formula; space group; experiment; theory; remark; computed band-gap energy [eV]
Li3ScMo2Ir6; Immm; -; r²SCAN+rVV10; -; 0.00
Sr4La4Al5TaSi2O24; P-42m; -; hybrid DFT (HSE06); -; 4.91
A15 Nb3Bi; -; band gap = 0 eV (A15, a metal, no gap); DFT-PBEsol; -; 0.00
TlCu3In6SiTe13; P1; -; r²SCAN+rVV10; -; 0.60
Sn2SiS4; P21; Sn2SiS4 (monoclinic, P21/c): band gap = 2.0 eV; G0W0 with spin-orbit coupling; -; 2.57
CdIr2Se4; Fd-3m; -; DD-r²SCANH with spin-orbit coupling; -; 1.39
In2Ga3O7; P21/m; -; DFT (r2SCAN); -; 0.21
Cs5CuNi2Al2O10; P1; -; hybrid DFT (HSE06); -; 3.09
LiBa4Ir3N6; Im-3m; -; DFT (r2SCAN); -; 1.60
CdZn2O3; Cmc21; -; HSE06+D3; -; 1.90
LiBaN; Pca21; -; r²SCAN+rVV10; -; 0.93
LiGaTi2O6; R3; -; r²SCANh; -; 4.59
ordered Rb0.5K0.5TaO3; R3m; -; DFT (r2SCAN); -; 2.78
Na3NdCl6; R3; -; DD-r²SCANH; 4f levels left out; 8.59
ErCl3; C2/m; -; hybrid DFT (HSE06); 4f levels left out; 6.06
Cu2Be13Te14; P2221; -; hybrid DFT (HSE06); -; 0.72
HfTi2O6; Pbcn; -; hybrid DFT (HSE06); -; 4.91
Be2GaO2(BO3); Imma; -; DFT (r2SCAN); -; 4.66
ZnRuS4; P21/c; -; hybrid DFT (HSE06); -; 1.38
YRuBeB; Pna21; -; hybrid DFT (HSE06); -; 0.42
NaPbPd6O8; Pm-3; -; DFT (r2SCAN); -; 0.00
ordered CuGa0.5Al0.5Se2; Pc; CuGa0.5Al0.5Se2 (alloy): band gap = 2.21 eV (single crystal, 10 K, from A exciton series, wavelength-modulated reflectivity); DFT (r2SCAN); -; 1.09
CdO; Fm-3m; optical gap = 2.1 eV (mostly optical values, may exceed electronic gap); hybrid DFT (HSE06); -; 0.93
Nb4C3Cl2; P-3m1; -; vdW-DF3-opt2; -; 0.00